Simulation summary

We ran rev-vdW-DF2 on SiH2Cl2 adsorbed on the Si-terminated (10-12) face of TaSi2 after preadsorption of 3.9 N(CH3)2 species per nm² (in-plane cell area 1.53 nm²) (remark: an adsorbed state may be short-lived; it may split as it lands) and found that its intramolecular Cl–Si bond length of the adsorbed species is 2.06 Å and its intramolecular Si–H bond length of the adsorbed species is 1.48 Å.